2H-WSSe [P6_3mc]; PET-OMat-S+D3(BJ) (machine-learned potential); frequency of the lowest Γ-point optical mode (negative values denote imaginary frequencies): 23.35 1/cm
BiScSe2Te [R3m]; DFT-LDA; frequency of the lowest Γ-point optical mode (negative values denote imaginary frequencies): 52.68 1/cm
ZrSnSe4 [P2/m]; optB88-vdW; frequency of the lowest Γ-point optical mode (negative values denote imaginary frequencies): 17.18 1/cm
Mg3P2 [P-3m1]; PET-OMat-S+D3(BJ) (machine-learned potential); frequency of the lowest Γ-point optical mode (negative values denote imaginary frequencies): 169.6 1/cm
InGaN2 [P-4m2], +3.6% shear strain between [110] and [001]; PET-OMat-S (machine-learned potential); frequency of the lowest Γ-point optical mode (negative values denote imaginary frequencies): 143.5 1/cm
PbTiO3 [Amm2], -0.75% isotropic strain within the (001) plane; SevenNet-l3i5 (machine-learned potential); frequency of the lowest Γ-point optical mode (negative values denote imaginary frequencies): 73.12 1/cm
rock-salt TiC, -2% [001] uniaxial strain; DFT (PBEsol); frequency of the lowest Γ-point optical mode (negative values denote imaginary frequencies): 531.1 1/cm
InAlO3 [P6_3/mmc]; DFT (PBE); frequency of the lowest Γ-point optical mode (negative values denote imaginary frequencies): 90.58 1/cm
AlB2-type HfB2 [P6/mmm], +2.4% isotropic strain within the (0001) plane; r2SCAN meta-GGA; frequency of the lowest Γ-point optical mode (negative values denote imaginary frequencies): 434.4 1/cm
Hg6STe5 [Cm]; Stillinger-Weber (force field); frequency of the lowest Γ-point optical mode (negative values denote imaginary frequencies): 36.58 1/cm
InSc5N6 [R32]; PET-OMat-S (machine-learned potential); frequency of the lowest Γ-point optical mode (negative values denote imaginary frequencies): 143.7 1/cm
δ′-NbN [P63/mmc], +0.8% biaxial strain in the (0001) plane; DFT (PBEsol); frequency of the lowest Γ-point optical mode (negative values denote imaginary frequencies): 168.7 1/cm
alpha-Sn, -0.8% [001] uniaxial strain; GFN1-xTB (tight binding); frequency of the lowest Γ-point optical mode (negative values denote imaginary frequencies): 213.8 1/cm
Al3Ti3C4 [P3m1]; MACE-MPA-0 (machine-learned potential); frequency of the lowest Γ-point optical mode (negative values denote imaginary frequencies): -41.83 1/cm
Hg3SeTe2 [P-3m1], lattice parameters set to Pb3SeTe2 values; MACE-MPA-0 (machine-learned potential); frequency of the lowest Γ-point optical mode (negative values denote imaginary frequencies): -80.36 1/cm
β-Ti3Au [Pm-3n]; r2SCAN meta-GGA; frequency of the lowest Γ-point optical mode (negative values denote imaginary frequencies): 106.1 1/cm